Task: estimate the PBEsol result for orthorhombic YCrO3 (remark: not the ground state).
Answer: net magnetic moment μ 0.6 μB/atom

Task: estimate the r²SCAN result for Co2TiSnO6 in R3.
Answer: net magnetic moment μ 0.6 μB/atom

Q: What does HISS give for the (11-20) surface of YCo2Zn in R3m (t_film = 6.0 Å)?
A: The net magnetic moment μ is 0.8 μB/atom.

Task: estimate the PBEsol result for the (110) surface of ScHfIrCo in F-43m (9.0 Å film).
Answer: net magnetic moment μ 0.0 μB/atom

Q: What does r²SCAN give for the (100) surface of RbMgMnCl6 in C2 (9.8 Å film)?
A: The net magnetic moment μ is 0.4 μB/atom.

Task: estimate the PBEsol result for the (100) surface of PtPd3Ni4 in I4/mmm (t_film = 3.8 Å).
Answer: net magnetic moment μ 0.6 μB/atom

Task: estimate the LDA result for the (110) surface of FeCoPt in I4mm (9.5 Å film).
Answer: net magnetic moment μ 1.6 μB/atom

Q: What does HSE06 give for the (10-10) surface of FeCo4Pt in P6/mmm (10.4 Å film)?
A: The net magnetic moment μ is 1.9 μB/atom.

Task: estimate the HSE06 result for the (11-20) surface of CsTbS2 in R-3m (t_film = 4.1 Å).
Answer: net magnetic moment μ 1.5 μB/atom

Q: What does HISS give for the (110) surface of Fe4ZnGa in C2/m (t_film = 3.5 Å)?
A: The net magnetic moment μ is 2.2 μB/atom.

Task: estimate the PBEsol result for the (110) surface of Sc2CrF8 in C2/m (t_film = 5.1 Å).
Answer: net magnetic moment μ 0.4 μB/atom

Q: What does HSE06 give for Mn2Fe4CoPd5 in Pmm2 (remark: not the ground state)?
A: The net magnetic moment μ is 2.0 μB/atom.